DFT results

Q: What does HSE06 give for Cl on C's site in C in Fd-3m (charge -2, spin 1/2, about Cs symmetry, nucleus: C with 4 C at 1.48 to 1.56 Å, 1.48 Å from the atom with the most spin, mean of 2 alike)?
A: The principal ¹³C hyperfine value (smallest in size) is -21.1 MHz, the principal ¹³C hyperfine value (middle in size) is -23.1 MHz, the principal ¹³C hyperfine value (largest in size) is -24.0 MHz and the core-polarization part of the isotropic ¹³C hyperfine coupling is 3.08 MHz.

Task: estimate the HSE06 result for Fe_{Si} in 4H-silicon carbide (4H polytype, charge +2, spin 1, on the hexagonal site of Si, about C3v symmetry, nucleus: C with 4 Si at 1.87 to 1.90 Å, 3.61 Å from the atom with the most spin, mean of 9 alike) (remark: may be spin-contaminated).
Answer: principal ¹³C hyperfine value (smallest in size) -0.12 MHz, principal ¹³C hyperfine value (middle in size) 0.20 MHz, principal ¹³C hyperfine value (largest in size) 1.82 MHz and core-polarization part of the isotropic ¹³C hyperfine coupling 0.17 MHz